Formula & Symmetry & Case & Theory & Result \\
\hline
Ti2TaSn (110) surface & P4/mmm, no. 123 & 9.6-Å-thick slab & r2SCAN+rVV10 & work function 4.60 eV \\
InAsS4 & I-4, no. 82 & Zn-on-In substitution, site fraction 1/5 & PBEsol & substitution energy 1.06 eV \\